crystal; symmetry; system; method; remark; result
(001)-oriented Sc14K4S21 surface; C2/m, monoclinic; -; PBEsol; -; work function 1.13 eV
Mn7As6O20H8; R-3, rhombohedral; -; r2SCAN+U+rVV10; -; "density 3.54 g/cm³; energy above competing phases 1 meV/atom"
(001)-oriented Pt2PdBa surface; Cm, monoclinic; -; r2SCAN; -; surface energy 1.00 J/m²
Hg3ZnSe4; I-42m; (110) surface; r2SCAN+rVV10; -; surface energy 0.36 J/m²
WZnN2; P63/mmc, hexagonal; hydrogen interstitial (H_i); r2SCAN; may include the filling of a band; binding energy of one added H atom -1.70 eV
Mo2ZnO7; P21/c, monoclinic; -; r2SCAN; -; net magnetic moment 0.00 μB per atom
K3ScAs2; Ibam; -; r2SCAN; -; "shear modulus 11 GPa; Young's modulus 27 GPa"
OsZnLi2O6; R3, rhombohedral; -; r2SCAN+rVV10; -; "shear modulus 52 GPa; Young's modulus 135 GPa"
Tc2Mo2Nb2Ti; I4/mmm, tetragonal; -; r2SCAN; -; calculated band gap 0.00 eV
GaScTe3; Cmc21, orthorhombic; -; r2SCAN; -; "shear modulus 12 GPa; Young's modulus 31 GPa"
(100)-oriented PdMgTe surface; F-43m, cubic; -; RPBE; -; adsorption energy of H by RPBE 0.46 eV
NiTiP2O8; C2/m, monoclinic; element: Li; r2SCAN+U; -; calculated band gap once filled with Li 2.25 eV
FeCoBe2; I4/mmm; (105) surface; r2SCAN; -; surface energy 2.71 J/m²
Ru2MnV4Ti; P4/mmm, tetragonal; -; r2SCAN; -; formation energy -0.40 eV per atom
TcGa7Si8O28; P1, triclinic; -; r2SCAN; -; calculated band gap 1.77 eV
barium indate (Ba2In2O5); I4122, tetragonal; (114) face; r2SCAN; may be polar; surface energy 0.88 J/m²
Ni6TaTe2; C2/m, monoclinic; no spin; r2SCAN; -; "density 9.78 g/cm³; cohesive energy 4.72 eV/atom; states at Fermi level 0.464 per eV per atom"
Cu4Pd10Ta; Immm, orthorhombic; -; r2SCAN; -; volume 14.2 Å³ per atom
Al12O17; P63mc, hexagonal; -; r2SCAN; -; "density 3.19 g/cm³; energy above competing phases 124 meV/atom; cohesive energy 6.26 eV/atom"
Zn4PSeSBr; I-4, tetragonal; -; r2SCAN; -; volume 22.1 Å³ per atom
holmium digallide (HoGa2); P6/mmm, hexagonal; -; HSE06; -; formation energy -0.72 eV per atom
(111)-oriented ordered NbPtIn0.75Ga0.25 surface; P-43m, cubic; -; r2SCAN+rVV10; may be polar; surface energy 2.04 J/m²
InBe2AgTe4; I-4, tetragonal; -; r2SCAN+rVV10; -; "density 5.73 g/cm³; energy above competing phases 22 meV/atom; cohesive energy 3.32 eV/atom"
SnAl2S4; I4, tetragonal; -; r2SCAN+rVV10; -; "mean surface energy of the equilibrium shape 0.38 J/m²; flatness of the equilibrium shape 1"